Al1 C1 Ti2 (space group P6$_{3}$/mmc, no. 194), Ar$_{\mathrm{i}}$, Ar partial pressure 1 bar, compound phases not considered; r2SCAN (remark: not checked against measurements); log₁₀ c$_{eq}$ (dissolved Ar atoms per host atom, T = 100 °C) -86.3; log₁₀ c$_{eq}$ (dissolved Ar atoms per host atom, T = 400 °C) -51.2; log₁₀ c$_{eq}$ (dissolved Ar atoms per host atom, T = 800 °C) -34.8